Calculated properties

SiO2 on InGaZnO4 (both amorphous, model 2), O vacancy with added 2 F (charge 0; 1.5 Å into the amorphous InGaZnO4 from the interface; nearest its centre are F at 1.0 Å, Zn at 1.5 Å and F at 1.7 Å) in a stack by PBEsol on HSE06 geometries (remark: atoms' shifts narrowly missed their lab check; one small model of the interface; includes a wider rearrangement of the stack) -> defect-induced O 1s core-level binding-energy shift without final-state effects, for an individual atom 2.9 Å from the defect centre 0.04 eV, defect-induced O 1s core-level binding-energy shift without final-state effects, for an individual atom 3.1 Å from the defect centre -0.07 eV, change in O 1s binding energy on introducing the defect (initial-state model, single atom, lower in value of 2 kinds of site 3.2 Å from the defect centre) -0.83 eV, initial-state O 1s core-level shift (CLS) in binding energy due to the defect for a single atom at 3.2 Å from its centre (higher in value of 2 inequivalent sites there) 0.05 eV, change in O 1s binding energy on introducing the defect (initial-state model, single atom, lower in value of 2 kinds of site 3.3 Å from the defect centre) -0.79 eV, initial-state O 1s core-level shift (CLS) in binding energy due to the defect for a single atom at 3.3 Å from its centre (higher in value of 2 inequivalent sites there) 0.50 eV